{"compound": "thermal ALD of TiSi with Ti(C6H6)2 precursor followed by Si2H6 co-reactant on TiSi(210) (Si termination, cell with b < c < a)", "system": "doses: 10 Pa for 2 s then 100 Pa for 10 s, with 5 s purges", "method": "a mean-field microkinetic model on rev-vdW-DF2 (worse than guessing on published processes)", "remark": "this model missed its lab check; the model has no sink for the precursor's carbon, so any that stays limits growth; no growth of TiSi, with solid C favoured; that may be false, as this functional puts deposition too far uphill", "net Si loading per cycle at T = 100 °C [atoms/nm²]": 0.00, "net Ti loading per cycle at T = 100 °C [atoms/nm²]": 0.00, "net Si loading per cycle at T = 300 °C [atoms/nm²]": 0.00, "net Ti loading per cycle at T = 300 °C [atoms/nm²]": 0.00}
{"compound": "thermal Ti(CH3)Cl3–SiHCl3–H2 ABC ALD cycle for TiSi2 on the Si/Ti-terminated (131) face of C54-TiSi2 (a < b < c)", "system": "doses: 10 Pa for 2 s then 100 Pa for 10 s then 100 Pa for 10 s, with 5 s purges", "method": "a mean-field microkinetic model on RPBE//rev-vdW-DF2 (worse than guessing on published processes)", "remark": "this model missed its lab check; growth from the precursor alone may be false; the model has no sink for the precursor's carbon, so any that stays limits growth; some by-products' volatility is assumed; saturation is unsure, as dense layers rebuild the surface; self-limited growth, off the film's composition", "net Si loading per cycle at T = 400 °C [atoms/nm²]": 1.6, "net Ti loading per cycle at T = 400 °C [atoms/nm²]": 1.3}
{"compound": "thermal ALD of ZrSi2 on Si-terminated ZrSi2(021) (axes c < a < b) from Zr(N(CH3)2)4, then SiH4", "system": "doses: 10 Pa for 2 s then 100 Pa for 10 s, with 5 s purges", "method": "a mean-field microkinetic model on rev-vdW-DF2 (worse than guessing on published processes)", "remark": "this model missed its lab check; growth from the precursor alone may be false; the model has no sink for the precursor's carbon, so any that stays limits growth; no growth of ZrSi2, with solid SiC favoured; that may be false, as this functional puts deposition too far uphill", "net Si loading per cycle at T = 100 °C [atoms/nm²]": 0.00, "net Zr loading per cycle at T = 100 °C [atoms/nm²]": 0.00}